Li2PbGeS4 (space group I-42m), neutral Va_Li, relative to the pure elements, supercell of 32 atoms by PBEsol -> energy of formation 3.31 eV
2H-WSe2, neutral Va_Se, 24-atom cell, W-rich growth conditions by LDA (remark: doubtful: it includes the strain energy of another functional's geometry) -> energy of formation 2.54 eV
Na5ReO6 (sodium rhenium oxide) (space group C2/m), neutral Va_Na (site 3 of 3), relative to the pure elements, supercell of 36 atoms by AM05 (remark: doubtful: it includes the strain energy of another functional's geometry) -> energy of formation 3.67 eV
Hf3ZrO8 (hafnium zirconium oxide) (space group Pmm2), neutral Va_O (site 6 of 6), relative to the pure elements, supercell of 24 atoms by SevenNet-0 (machine-learned potential) -> energy of formation 6.28 eV
rhombohedral AgBiSe2 (space group R-3m), neutral Ag-on-Bi antisite, 28-atom cell, from the pure elements by BLYP (remark: doubtful: it includes the strain energy of another functional's geometry) -> energy of formation 0.30 eV
Cd2SiGeAs4 (space group I-4), neutral Va_Ge, relative to the pure elements, supercell of 32 atoms by PBEsol+D3(BJ) (remark: doubtful: it includes the strain energy of another functional's geometry) -> energy of formation 3.17 eV
Pd3P2S8 (space group P-3m1), neutral Va_P, relative to the pure elements, supercell of 26 atoms by PBE (remark: doubtful: it includes the strain energy of another functional's geometry) -> energy of formation 2.41 eV
Mg2Zn3O5 (magnesium zinc oxide) (space group R3m), neutral Zn_Mg (site 2 of 2), relative to the pure elements, supercell of 30 atoms by MACE-MPA-0 (machine-learned potential) -> energy of formation 2.28 eV
GeSi7 (space group R3m), neutral Si vacancy (site 4 of 7), 32-atom cell, Ge-rich by PBEsol (remark: doubtful: it includes the strain energy of another functional's geometry) -> energy of formation 3.01 eV
W2SSe2Te (space group P3m1), neutral Va_Te, relative to the pure elements, supercell of 24 atoms by r2SCAN+D3(BJ) -> energy of formation 1.88 eV
InGaTe2 (indium gallium telluride) (space group P2/m), neutral In_Ga (site 1 of 2), relative to the pure elements, supercell of 24 atoms by PBE -> energy of formation -0.12 eV
Cd2SSe (space group P-4m2), neutral Se_S, +1.5% biaxial (001) strain, 32-atom supercell, elemental reference states by PET-OMat-S (machine-learned potential) -> energy of formation 0.05 eV
intermetallic GaAl (space group C2/m), neutral Va_Al, 36-atom cell, Al-rich growth conditions by r2SCAN (remark: doubtful: it includes the strain energy of another functional's geometry) -> energy of formation 0.01 eV
Yb (space group Fm-3m), neutral Yb_i, relative to the pure elements, supercell of 27 atoms by PET-OMat-S (machine-learned potential) -> energy of formation 2.76 eV
GeCrTe3 (space group R-3), neutral Va_Cr, relative to the pure elements, supercell of 30 atoms by rev-vdW-DF2 -> energy of formation 1.78 eV
Sr4CaCl10 (strontium calcium chloride) (space group Immm), neutral Ca_i, relative to the pure elements, supercell of 30 atoms by PET-OMat-S+D3(BJ) (machine-learned potential) -> energy of formation 1.92 eV
TiVC2 (titanium vanadium carbide) (space group R-3m), neutral C_i, relative to the pure elements, supercell of 28 atoms by PET-MAD-S 1.6 (machine-learned potential) -> energy of formation 2.70 eV
ZrRuP (zirconium ruthenium phosphide) (space group P31m), neutral P_Ru, relative to the pure elements, supercell of 27 atoms by MACE-MPA-0 (machine-learned potential) -> energy of formation 1.25 eV
L10 PdPt, neutral Va_Pd, 32-atom cell, Pt-rich growth conditions by optB86b-vdW (remark: doubtful: it includes the strain energy of another functional's geometry) -> energy of formation 1.09 eV
intermetallic Al2Au (space group I4/mcm), neutral Va_Al, 24-atom cell, Au-rich growth conditions by PBEsol -> energy of formation 0.81 eV
rock-salt HfN (space group Fm-3m), neutral N_i, 32-atom cell, Hf-rich growth conditions by LDA -> energy of formation 7.26 eV
GaAl3PSbAs2 (space group Amm2), neutral Al vacancy (next to 2 As, 1 P and 1 Sb), 32-atom cell, from the pure elements by PBE -> energy of formation 2.72 eV
MgSiP2O8 (space group Amm2), neutral P vacancy (site 2 of 2), 24-atom cell, from the pure elements by PBEsol+D3 (remark: doubtful: it includes the strain energy of another functional's geometry) -> energy of formation 12.39 eV
TiNbO4 (titanium niobium oxide) (space group P-421m), neutral Va_Ti, relative to the pure elements, supercell of 24 atoms by LDA (remark: doubtful) -> energy of formation 4.46 eV